First-principles data

Compound & Symmetry & Case & Theory & Remark & Result \\
\hline
GaInZnO4 & No. 160 & boron interstitial, orientationally averaged, ordered configuration, 1×10²⁰ cm⁻³ defects in the +3 charge state, without scattering by free carriers & PBEsol (partly with r2SCAN force constants) + T-matrix and Boltzmann transport & the same calculation in r2SCAN missed its lab check on dopants that give free carriers; the defect's scattering is probably a little low; the real, disordered material conducts heat much less well; probably a little high, from the phonon mesh & reduction in lattice thermal conductivity at room temperature 44 %; additional thermal resistivity at room temperature 34 m K/kW \\
zinc-blende ZnSe & - & substitutional antimony on the selenium site, defect charge -1, concentration 1e20 cm⁻³, carrier-phonon scattering not included & r2SCAN + T-matrix and Boltzmann transport & this method missed its lab check on dopants that give free carriers; the defect's scattering is probably a little low; the change in the bonds probably reaches beyond the atoms calculated & reduction in lattice thermal conductivity at room temperature 14 %; additional thermal resistivity at room temperature 9.3 m K/kW \\
zinc-blende InP & - & carbon interstitial, defect charge +2, concentration 1e20 cm⁻³, carrier-phonon scattering not included & PBEsol (partly with r2SCAN force constants) + T-matrix and Boltzmann transport & the same calculation in r2SCAN missed its lab check on dopants that give free carriers; the defect's scattering is probably a little low; from a small supercell, whose images affect the defect strongly & reduction in lattice thermal conductivity at room temperature 76 %; additional thermal resistivity at room temperature 62 m K/kW \\
zinc-blende SiC & - & nitrogen interstitial, 1 × 10^20 defects per cm^3, each with charge +1 and 2 unpaired electrons, no phonon scattering by free carriers & PBEsol (partly with r2SCAN force constants) + T-matrix and Boltzmann transport & the same calculation in r2SCAN missed its lab check on dopants that give free carriers; the defect's scattering is probably a little low; leaves out scattering by the defect's spin or reorientation; may not be converged in the phonon mesh; from a small supercell, whose images affect the defect strongly & reduction in lattice thermal conductivity at room temperature 55 %; additional thermal resistivity at room temperature 2.5 m K/kW \\
wurtzite GaN & P63mc & Pd on Ga's site, neutral, 3 unpaired electrons, 1e20 defects/cm³, averaged over directions & r2SCAN + T-matrix and Boltzmann transport & this method missed its lab check; leaves out scattering by the defect's spin or reorientation & reduction in lattice thermal conductivity at room temperature 49 %; additional thermal resistivity at room temperature 4.0 m K/kW \\
β-Ga2O3 & No. 12 & aluminum interstitial, defect charge +3, conc. 1E20 cm-3, w/o free-carrier scattering, directional avg. & HSE06 (partly with r2SCAN force constants) + T-matrix and Boltzmann transport & the same calculation in r2SCAN missed its lab check on dopants that give free carriers; the defect's scattering is probably a little low; probably a little high, from the phonon mesh & reduction in lattice thermal conductivity at room temperature 32 %; additional thermal resistivity at room temperature 28 m K/kW \\
zinc-blende BP & - & substitutional chromium on the boron site, defect charge -1, concentration 1e20 cm⁻³, carrier-phonon scattering not included & r2SCAN + T-matrix and Boltzmann transport & this method missed its lab check on dopants that give free carriers & reduction in lattice thermal conductivity at room temperature 64 %; additional thermal resistivity at room temperature 3.8 m K/kW \\
B4 ZnO & - & substitutional copper on the zinc site, orientation-averaged, defect charge +1, spin moment 2 μ_B, concentration 1·10²⁰ cm⁻³, neglecting scattering by free electrons and holes & HSE06 (partly with r2SCAN force constants) + T-matrix and Boltzmann transport & the same calculation in r2SCAN missed its lab check on dopants that give free carriers; the defect's scattering is probably a little low; leaves out scattering by the defect's spin or reorientation; the change in the bonds probably reaches beyond the atoms calculated; from a small supercell, whose images affect the defect strongly & reduction in lattice thermal conductivity at room temperature 33 %; additional thermal resistivity at room temperature 9.1 m K/kW \\
ZnTe & No. 216 & substitutional nitrogen on the tellurium site, defect charge -1, concentration 1e20 cm⁻³, carrier-phonon scattering not included & PBEsol (partly with r2SCAN force constants) + T-matrix and Boltzmann transport & the same calculation in r2SCAN missed its lab check on dopants that give free carriers; the defect's scattering is probably a little low & reduction in lattice thermal conductivity at room temperature 34 %; additional thermal resistivity at room temperature 24 m K/kW \\
β-Si3N4 & No. 176 & substitutional selenium on the nitrogen site, N 2c site on the threefold axis, -1 charge state, free-carrier scattering neglected, defect concentration 1 × 10²⁰ cm⁻³, directionally averaged & r2SCAN + T-matrix and Boltzmann transport & this method missed its lab check on dopants that give free carriers; the defect's scattering is probably a little low; may not be converged in the phonon mesh; this method makes the pure crystal's conductivity far too high; a defect's relative effect may be much too large & reduction in lattice thermal conductivity at room temperature 64 % \\
periclase (MgO) & - & substitutional palladium on the magnesium site, defect charge +2, concentration 1e20 cm⁻³, carrier-phonon scattering not included & PBEsol (partly with r2SCAN force constants) + T-matrix and Boltzmann transport & the same calculation in r2SCAN missed its lab check on dopants that give free carriers; the defect's scattering is probably a little low & reduction in lattice thermal conductivity at room temperature 27 %; additional thermal resistivity at room temperature 6.8 m K/kW \\
C & Fd-3m & interstitial Li, neutral, 1 unpaired electron, 1e20 defects/cm³ & r2SCAN + T-matrix and Boltzmann transport & this method missed its lab check; leaves out scattering by the defect's spin or reorientation & reduction in lattice thermal conductivity at room temperature 58 %; additional thermal resistivity at room temperature 0.58 m K/kW \\
zinc-blende InAs & - & substitutional vanadium on the indium site, 1×10^20 uncharged defects per cm³, each with 2 unpaired electrons & PBEsol (partly with r2SCAN force constants) + T-matrix and Boltzmann transport & the same calculation in r2SCAN missed its lab check; leaves out scattering by the defect's spin or reorientation; the host's gap nearly or wholly closes in this functional & reduction in lattice thermal conductivity at room temperature 29 %; additional thermal resistivity at room temperature 19 m K/kW \\